Calculated properties

TiSnSe<sub>4</sub> (C2/m) was studied in PBE+D3(BJ), where its unit-cell parameter a equals 13.32 Å, its unit cell dimension b equals 3.639 Å, its c-axis lattice parameter equals 6.600 Å, its mass per unit volume equals 5.762 g/cm^3, its ⟨d<sub>NN</sub>⟩ equals 2.598 Å and its angle β between the conventional lattice vectors a and c equals 119.6 deg.

Within GGA-PBEsol, HfAlN (Pmn2<sub>1</sub>) is found to have a unit-cell parameter a of 3.059 Å, a unit cell dimension b of 5.131 Å and a c-axis lattice parameter of 4.972 Å.

W<sub>2</sub>MoN<sub>3</sub> (P-6m2) was studied in r²SCAN, where its unit-cell parameter a equals 2.863 Å and its c-axis lattice parameter equals 8.655 Å.

In incorporated on the Ga sublattice (In<sub>Ga</sub>) in Ti<sub>2</sub>Ga (P6<sub>3</sub>/mmc) (1/12 substitution) was studied in r²SCAN, where its unit-cell parameter a equals 4.523 Å, its c-axis lattice parameter equals 5.473 Å, its average distance from the dopant site to its 11 nearest neighbors equals 2.876 Å and its relative change in volume per atom equals 1.296 %.

Pt<sub>3</sub>Cd (Pm-3m) was studied in r²SCAN, where its unit-cell parameter a equals 4.012 Å. In experiments on it, a = 3.977 Å (α', ordered Cu3Au type).

Within GGA-PBEsol, S incorporated on the P sublattice (S<sub>P</sub>) (next to 6 Nb) in TaNb<sub>5</sub>As<sub>3</sub>P<sub>3</sub> (C2) (1/9 substitution) is found to have a unit-cell parameter a of 4.776 Å, a unit cell dimension b of 11.48 Å, a c-axis lattice parameter of 7.526 Å, an average distance from the dopant site to its 6 nearest neighbors of 2.537 Å and a relative change in volume per atom of -0.077 %.

Within LDA, MgCd<sub>4</sub>ZnSe<sub>6</sub> (Pm) is found to have a unit-cell parameter a of 7.256 Å, a unit cell dimension b of 4.183 Å and a c-axis lattice parameter of 10.27 Å.

Within GGA-PBEsol, a sheet of VS<sub>2</sub> is found to have a unit-cell parameter a of 3.121 Å, a ⟨d<sub>NN</sub>⟩ of 2.332 Å, a vertical height h between the lowest and highest atoms of 2.962 Å and a V–neighbour distance averaged over the 6 closest atoms of 2.332 Å.

Al incorporated on the Sn sublattice (Al<sub>Sn</sub>) in Ge<sub>3</sub>Sn<sub>3</sub>N<sub>8</sub> (R-3m) (1/6 substitution) was studied in r²SCAN, where its unit-cell parameter a equals 6.040 Å, its c-axis lattice parameter equals 14.89 Å, its average distance from the dopant site to its 6 nearest neighbors equals 2.042 Å and its relative change in volume per atom equals -2.701 %.

Within GGA-PBEsol, γ-Ni is found to have a unit-cell parameter a of 3.462 Å, a mass per unit volume of 9.397 g/cm^3, a ⟨d<sub>NN</sub>⟩ of 2.448 Å and a Ni–neighbour distance averaged over the 12 closest atoms of 2.448 Å. In the lab, Ni (Fm-3m) shows a = 3.52 Å (cubic, 300 K) and a density of 8.91 g/cm³ (fcc, 298 K).

Within GGA-PBE, Ni incorporated on the Li sublattice (Ni<sub>Li</sub>) (4-fold site) in Li<sub>4</sub>NI (R-3m) (6.25% Ni substitution) is found to have a unit-cell parameter a of 3.869 Å, a c-axis lattice parameter of 21.76 Å, a mean dopant–nearest-neighbour distance of 1.780 Å and a relative change in volume per atom of -0.670 %.

In substituting for Hg (next to 3 S and 1 Te) in Hg3S2Te (P3m1) (1 in 12) was studied in r²SCAN, where its unit-cell parameter a equals 4.362 Å, its c-axis lattice parameter equals 10.68 Å, its average distance from the dopant site to its 4 nearest neighbors equals 2.620 Å and its relative change in volume per atom equals 0.937 %.

A sheet of Sb<sub>2</sub>S<sub>3</sub> was studied in GGA-PBE, where its unit-cell parameter a equals 3.877 Å, its unit cell dimension b equals 10.97 Å, its ⟨d<sub>NN</sub>⟩ equals 2.522 Å, its vertical height h between the lowest and highest atoms equals 4.996 Å and its S–neighbour distance averaged over the 3 closest atoms equals 2.713 Å.

Within GGA-PBEsol, C incorporated on the N sublattice (C<sub>N</sub>) (site 4 of 8) in SiGe<sub>5</sub>N<sub>8</sub> (Pm) (1/16 substitution) is found to have a unit-cell parameter a of 8.003 Å, a unit cell dimension b of 3.083 Å, a c-axis lattice parameter of 8.037 Å, an average distance from the dopant site to its 3 nearest neighbors of 1.891 Å and a relative change in volume per atom of 1.095 %.

Sr<sub>2</sub>TiHfO<sub>6</sub> (I4/m) was studied in GGA-PBEsol, where its unit-cell parameter a equals 5.600 Å, its c-axis lattice parameter equals 8.042 Å, its mass per unit volume equals 6.551 g/cm^3, its ⟨d<sub>NN</sub>⟩ equals 2.098 Å and its Sr–neighbour distance averaged over the 12 closest atoms equals 2.822 Å.

TiN (I4/mmm) (biaxially strained by -1% in the (001) plane) was studied in GGA-PBEsol, where its unit-cell parameter a equals 2.945 Å and its c-axis lattice parameter equals 4.220 Å.